Simulation summary

Calculations on Sb substituting for Te in TlGaSeTe in P-6m2 (1 in 8) with r²SCAN+rVV10+SOC (remark: doubtful: it includes the strain energy of another functional's geometry) yield a ΔE_sub of 1.22 eV.
Calculations on the (001) surface of rock-salt InN in Fm-3m (7.0 Å film) with DFT-PBEsol yield a mean nearest-neighbor separation of 2.306 Å, a slab thickness d between the centres of the outermost atoms of 4.620 Å and a smallest interatomic separation of 2.302 Å.
With PW91, we obtain for WNbSi₄(001) surface in #141 (16.0 Å film) a DOS within ~0.2 eV of EF of 0.367 states/eV per atom.
With DFT-PBEsol, we obtain for Cd on the Ag site in LaAg₂ in #74 (1 in 16) a DOS within ~0.4 eV of EF of 0.785 states/eV per atom.
Calculations on the (010) surface of VNbO4 in P21/c (4.7 Å film) with DFT-PBEsol yield an ionization energy of 5.07 eV.
With DFT-PBEsol, we obtain for alpha-quartz germanium(IV) oxide(0001) surface (7.6 Å film) an EA of 5.56 eV.
Calculations on EuAl₂Si₂(112̄0) surface in #164 (4.2 Å film) with DFT-PBE yield an electron work function of 3.78 eV.
Calculations on the (110) surface of rock-salt ZnO in Fm-3m (10.7 Å film) with DFT-PBE yield a mean nearest-neighbor separation of 2.097 Å, a slab thickness d between the centres of the outermost atoms of 9.075 Å and a smallest interatomic separation of 2.051 Å.
Calculations on chromic anhydride (CrO₃) in #40 with DFT-HSE06 yield a computed width of the largest electronic gap close to EF of 3.377 eV and a computed HOMO-LUMO gap of 3.377 eV. Experimentally, it has an optical gap of 2.0 eV (crystalline).
Calculations on SnPb₃Se₄ in #221 with PBE0 (remark: doubtful: it includes the strain energy of another functional's geometry) yield a mixing enthalpy with respect to Fm3̄m PbSe and Fm3̄m SnSe of 1.775 meV per atom.
Calculations on the (11-20) surface of CdPbSeTe in P3m1 (6.9 Å film) with LAK yield an ionization energy of 5.13 eV.
Calculations on Rb₂Au₂ICl₅ in #1 with HSE06@PBE yield a computed band gap Eg of 1.02 eV.
Calculations on orthorhombic dinickel germanide(010) surface (5.7 Å film) with DFT-PBEsol yield a DOS within ~0.2 eV of EF of 0.659 states/eV per atom.
Calculations on InAlS₃ in #155 with DFT-PBEsol yield a formation energy of -0.83 eV atom⁻¹.
Calculations on Cl substituting for Te in ZnTe in R3m (under +2% of biaxial strain in the (111) plane, 25% Cl) with PBE0 yield a computed width of the largest electronic gap close to EF of 1.322 eV and a computed HOMO-LUMO gap of 0.000 eV. As measured, undoped ZnTe (sphalerite, F-43m) has a band gap of 2.2 eV.
With r²SCAN+D4, we obtain for a neutral Al antisite on the In site in In₂GaAlO₆ in #187 (40-atom cell, from the pure elements) (remark: doubtful: it includes the strain energy of another functional's geometry) a formation energy E_f of -2.80 eV.